Simulation summary

## an N vacancy with added H near the interface of Si3N4 on the polar faces of GaN, 6.0 Å into the GaN from interface 2, the N face, (000-1), of GaN against Si3N4
HSE06 results
remark: one site in one model; not checked against measurements
binding energy of H (positive for bound) referenced to the H interstitial 4.9 Å deep in GaN, E_F at the conduction-band minimum of GaN: 1.75 eV